product complex of the gas-phase ligand exchange Ni(tmeda)Cl2 + SiH2I2 → Ni(tmeda)ClI + SiH2ClI, triplet; tmeda: tetramethylethylenediamine / PW6B95-D3(BJ)//ωB97X-D3(BJ) (remark: not checked against measurements) / ΔH_298 with respect to the isolated reactants -58.4 kJ/mol
non-crystalline Ga-Zn oxide of metal composition Ga:Zn = 5:1, Ga atom (bonded to 4 O; 3.59 Å from the defect) at an O vacancy (charge 0; the missing O was bonded to 2 Ga and 1 Zn; nearest metals Ga at 1.4 Å, Ga at 1.6 Å, Zn at 2.3 Å, Ga at 2.8 Å and Ga at 3.2 Å) / LAK on r²SCAN geometries (remark: such values missed their lab check; a learned potential made the glass) / ⁷¹Ga quadrupolar coupling constant C_Q -7.9 MHz
non-crystalline Ga-Zn oxide of metal composition Ga:Zn = 1:5, H atom (neighbours Zn at 1.67 Å (which has 2 O), Zn at 1.88 Å (3 O), Zn at 2.04 Å (4 O); nearest O at 2.52 and 2.64 Å) at an O vacancy holding two H (charge 0; as two H on metals; the missing O was bonded to 1 Ga and 3 Zn; nearest metals Zn at 1.6 Å, Ga at 2.0 Å, Zn at 2.2 Å, Zn at 2.3 Å and Ga at 3.3 Å) / r2SCAN meta-GGA (remark: such values missed their lab check, which had only other elements; a learned potential made the glass) / C_Q(²H) 0.039 MHz / η (EFG) 0.64
amorphous In-Ga oxide (In:Ga = 3:1), O atom (bonded to 4 In; 2.27 Å from the defect) at an O vacancy (charge +2; the missing O was bonded to 3 In and 1 Ga; nearest metals In at 1.9 Å, In at 2.2 Å, Ga at 2.4 Å, In at 2.6 Å and In at 3.3 Å) / HSE06 on r²SCAN geometries (remark: such values missed their lab check; a learned potential made the glass) / ¹⁷O QCC (C_Q) 4.66 MHz
a Ga dangling bond (backed by two As and one O) with added OH near the interface of Al2O3 on cation-terminated In0.5Ga0.5As(001), 0.3 Å into the In0.5Ga0.5As from interface 2, the lower cation-terminated (001) face of In0.5Ga0.5As against Al2O3 / HSE06 hybrid DFT (remark: one site in one model; the site was built around H, so may be tight; a lower structure may be missing; the passivant also bonds to other atoms; not checked against measurements) / passivation reaction energy (negative if exothermic) exchanging atoms with O₂ molecules and H₂ molecules at a Fermi level at mid-gap of In₀.₅Ga₀.₅As -3.02 eV / passivation ΔE (exothermic negative) for reaction with H₂O giving off 1/2 H₂, Fermi level at gap center of In₀.₅Ga₀.₅As -0.40 eV
clean Ru(0001), band of the skeletal bend at CH bonded to two C and Ru (mixed with the bend of CH bonded to two C and Ru; skeletal bend at Ru bonded to two C and 9 Ru; the higher in wavenumber of 2 such; one mode per cell) at the reacting site before the step C5H5* + H* → CpH (earlier: CpH dissociates at a bond to H), simulation cell of 1.0 nm² / rev-vdW-DF2 (remark: not checked against measurements) / IR intensity per cell with the field normal to the surface 0.0 km/mol
Ni(CH₂CHCH₂)₂(ads) → Ni(CH₂CHCH₂)(ads) + CH₂CHCH₂(ads) on NiSi(111) (Ni/Si termination, Ni precoverage 7.8 nm⁻²), A = 1.16 nm² / rev-vdW-DF2 (remark: this method missed its lab check on clean surfaces' barriers; an adsorbed state may be short-lived; the barrier may be far too high, as the path may not begin at the reactant's lowest pose) / intrinsic activation energy of the surface step, from the adsorbed reactant 0.43 eV
clean anatase TiO₂(101), reaction AlMe3 → AlMe2* + Me* (dissociative adsorption), simulation cell of area 1.16 nm² / r²SCAN+rVV10 / saddle-point distance R(Al···O) of the bond formed in the reaction 1.75 Å / saddle-point distance R(C···Ti) of the bond formed in the reaction 2.13 Å / TS bond length of the scissile Al-C bond 2.87 Å
C₂H₆ adsorbed on low-cristobalite SiO₂(101) with a surface F density of 4.9 nm⁻², coverage 0.61 × 10¹⁴ cm⁻², molecular state / rev-vdW-DF2//r²SCAN+rVV10 (remark: not checked against measurements) / energy of adsorption, negative when adsorption is favorable -0.20 eV
the reaction Al(CH3CH(CH2)CH3)2I* → Al(CH3CH(CH2)CH3)2* + I* on Al-terminated D023-ZrAl3(110) / harmonic transition-state theory on rev-vdW-DF2 (remark: this method missed its lab check on barriers) / lg(k_fwd/s⁻¹) at 200 °C 8.4 / lg(k_fwd/s⁻¹) at 300 °C 9.3 / lg(k_fwd/s⁻¹) at 400 °C 10.0 / log10 of the reverse rate constant in s⁻¹ at 300 °C, per site at unit coverages 5.5 / log10 of the reaction probability per gas-surface collision at 300 °C 0.0
clean W(110), ordered monolayer of the phosphonic acid C7H9O3P (R-PO(OH)2 → RPO3H* + ½ H2, R = benzyl), Γ = 4.72 molecules nm⁻², 2/cell / rev-vdW-DF2 (remark: this kind of calculation missed its lab check; such tilts were far too large) / mean chain tilt from the substrate normal 40.5 deg
Ni3Si in Pm-3m, K on Si's site, rich limits set by the pure elements or spontaneous vacancies, ignoring other compounds / RPBE on r²SCAN geometries (remark: not checked against measurements) / solution energy of K under Ni-rich conditions, relative to bulk K 4.95 eV / solution energy of K under Si-rich conditions, relative to bulk K 6.65 eV
glassy ZrO₂, reaction Zr-O + CH3OH → Zr-OCH3 + H-O of one molecule with one Zr-O bond, one representative bond, d(Zr–O) = 2.13 Å, forming ∠Zr–O–Zr = 110° and 143°, attacked Zr bound to 6 O, leaving O to 3 Zr / r²SCAN+rVV10 (remark: this method missed its lab check on reaction energies; a learned potential made the glass; other bonds change too; the search is unsure in glasses with a metal; the molecule splits at another bond first; the attacked bond doesn't fully break) / ΔGr (T = 25 °C, pi = 1 bar for every gas) 2.83 eV / ΔGr (T = 400 °C, pi = 1 bar for every gas) 3.64 eV / ΔGr (T = 900 °C, pi = 1 bar for every gas) 4.68 eV
polar Pca2_1 HfO₂(001) slab between the (110) faces of two molybdenum electrodes shorted together, 8 cation planes thick, bcc Mo strained to fit the film, abrupt single-domain model, polarization counted from cubic fluorite, with 1 O added for each outermost cation at its top interface, polarized toward the top interface / LDA on r²SCAN+rVV10 geometries (remark: not checked against measurements; an energy is sensitive to the k-mesh; includes any change in the interface's reconstruction) / ΔE vs. stoichiometric interface (ref. O₂, 0 K, no correction) -4.53 eV per O added
β-Si3N4 in P63/m, Ge on Si's site next to O on N's site, in its lowest form at each charge / r2SCAN meta-GGA (remark: not checked against measurements) / P_min (q = +1, EF at VBM), lowest principal value of the elastic dipole tensor Pij (P > 0 for expansion) 3.7 eV / intermediate principal double-force moment of the defect (elastic dipole, positive = expansive), charge +1, Fermi level at the top of the valence band 5.1 eV / most positive principal value of the elastic dipole tensor for charge state +1, Fermi level pinned at the VBM (positive for an expansive defect) 5.2 eV
carbon interfacial diffusion at the coincidence-lattice interface of Rh(111) against Ta-terminated WC-type TaN(0001), domain-matched at 16:13 surface unit cells, 13.9° twist, TaN carrying strains of 1.5% and 1.5% / DFT (PBEsol) (remark: the same calculation in r2SCAN missed its lab check; an idealized interface; metastable, as the host can rebuild around the defect) / E_seg relative to the most stable bulk Rh site (negative = bound) -0.71 eV